Compound  Symmetry  System  Functional  Remark  Result  measured
In6 S2 Se3 Te1  -  two-dimensional structure  HSE06@PBE  doubtful  E_vac − E_VBM 6.33 eV  -
rhombohedral Bi1 Sb1 Se1 Te2  R3m  -  PET-OMat-S+D3(BJ) (machine-learned potential)  -  volume 30.6 Å³ per atom  -
spinel ZnGa2O4  Fd-3m  neutral Zn antisite on the Ga site, 28-atom cell  LDA  -  total spin magnetic moment of the cell 0.910 μB; maximum local spin moment 0.112 μB  -
CuAu-type NaBi  -  neutral O in an interstitial position, 32-atom cell, Bi-rich  r²SCAN+D3(BJ)  doubtful: it includes the strain energy of another functional's geometry  ΔEf -2.31 eV  -
Al1 Fe1  -  (110) surface slab, about 8 Å thick, with Ti for the outermost Al  RPBE  doubtful  work function Φ 4.30 eV  -
Se1 Te1 V1  -  two-dimensional structure  PBE  doubtful  work function Φ 4.78 eV  -
B20 CoSi(001)  P213  6.6 Å film  LAK  -  work function Φ 4.49 eV  CoSi (P213): work function = 4.87 eV (polycrystal)
tetragonal Co1 Ni2 Pt3  P4/mmm  -  LDA  -  magnetization M 0.67 μB/atom  -